CaNbNO2 (P4mm) by HSE06 → formation energy per atom -2.4 eV per atom
TiAl (P4/mmm) by r²SCAN → average volume per atom 17 A^3/atom
Pb2Sn2HgSe5 (#8) by PBEsol → formation energy per atom -0.4 eV per atom
Al3InN2PAs (#8) by r²SCAN → average volume per atom 17 A^3/atom
MgZn3STe3 (Pm) by PBEsol → formation energy per atom -0.6 eV per atom
AlSc2Hf (#123) by r²SCAN+SOC → average volume per atom 21 A^3/atom
Pb3Ga3Ge2SbO14 (#150) by PBEsol → average volume per atom 14 A^3/atom
W2Ti2CuAl3 (#99) by PBEsol → average volume per atom 15 A^3/atom
BaPt3Cu2 (#191) by WC+SOC → D(E) averaged from about 0.2 eV below to about 0.2 eV above E_F 0.539 states/eV per atom
CdPdAu6 (#139), under 4 GPa by PBEsol → theoretical band-gap energy 0.0 eV
Na3LiH4S4 (P1), on the lattice of Na3LiH4Se4 by LDA → theoretical band-gap energy 2.8 eV
SrCu2O2 (#141), ε = +2% along [001], all other strain components zero by r²SCAN → static ε_r 13